Calculated properties

Crystal; Case; Theory; Remark; Result
COOH on Mo(110) precovered with 1.7 ethylbenzene molecules per nm²; 1.75 nm² cell, PhEt: ethylbenzene; RPBE//rev-vdW-DF2; "the same calculation in rev-vdW-DF2 missed its lab check on clean surfaces; the search may have missed a lower arrangement of the layer"; energy of formation from H₂O(g), CH₄(g) and H₂(g) 1.59 eV
Ir(211) with adsorbed Ir(CH₂CHCH₂)(CO); -; r2SCAN+rVV10//rev-vdW-DF2; the same calculation in rev-vdW-DF2 missed its lab check; reaction energy to form it from solid iridium and gaseous CH₄, H₂O and H₂ 2.25 eV
Ru(0001) with adsorbed RuI; -; optB88-vdW//rev-vdW-DF2; "the same calculation in rev-vdW-DF2 missed its lab check; a pose with a barely broken bond is lower; some starts fell apart, so it may be short-lived"; formation energy relative to Ru(s), HI(g) and H₂(g) -0.78 eV
AlH(CH₃)₂F on Al-terminated Al₃Ta(110); -; optB88-vdW//rev-vdW-DF2; the same calculation in rev-vdW-DF2 missed its lab check; reaction energy to form it from solid aluminum and gaseous CH₄, HF and H₂ -2.20 eV
adsorbed CCHCHCHC on Ni–Si-terminated NiSi(010) (lattice constants ordered b < a < c); -; rev-vdW-DF2; "this method missed its lab check; the surface itself rearranges"; energy of formation from CH₄(g) and H₂(g) 5.87 eV
V_S near the a-Al₂O₃/1L-MoS₂ interface; 1.5 Å into the monolayer MoS2 from interface 2, at a site bonded to 3 Mo, Fermi level at the VBM of monolayer MoS2, against orthorhombic S8; HSE06+D3(BJ); "one site in one model; not checked against measurements"; "formation energy (q = +1) 3.34 eV; formation energy (q = 0) 3.47 eV; formation energy (q = -2) 7.01 eV"
N_O defect in a-In-Ga-Zn-O with a cation ratio of In:Ga:Zn = 1:2:1; at an O site with original bond lengths of 1.82 and 1.90 Å (Ga–O) and 2.20 Å (In–O), EF at the CBM, relative to ½N₂ and ½O₂; r²SCAN; "a learned potential made the glass; not checked against measurements, and a related check on crystals missed; a single hole may be bound too weakly; one site in one model"; defect formation energy, q = 0 4.63 eV
interstitial H near the interface of SiO2 on Si(001) under 1.5% biaxial compression; 5.7 Å into the amorphous SiO2 from interface 1, bonded to 1 O at charge +1, bonded to 1 Si at charge -1, Fermi level at the VBM of Si, against H2 molecules; HISS; "one site in one model; not checked against measurements"; "formation energy (q = +1) 0.77 eV; formation energy (q = 0) 2.44 eV; formation energy (q = -1) 2.99 eV"